Computed values

Crystal & Space group & Case & Theory & Remark & ΔE relative to the P$\bar{6}$m2 ordered structure (0% unlike pairs) [meV per atom] \\
\hline
WMoSe$_{4}$ & Amm2, no. 38 & - & DFT (LDA) & doubtful: it includes the strain energy of another functional's geometry & -0.992 \\
WMoS4 & P-6m2 & P-6m2 order with 50% unlike pairs & rev-vdW-DF2 & - & -1.689 \\
Ba$_{2}$Cu$_{2}$BiAs & P$\bar{6}$m2, no. 187 & P$\bar{6}$m2 ordered phase, 50% dissimilar pairs & SOGGA & doubtful: it includes the strain energy of another functional's geometry & -14.80 \\
Cs$_{2}$AgAuS$_{2}$ & P$\bar{6}$m2, no. 187 & P$\bar{6}$m2 ordered phase, 50% dissimilar pairs & HISS+SOC & doubtful: it includes the strain energy of another functional's geometry & -1.458 \\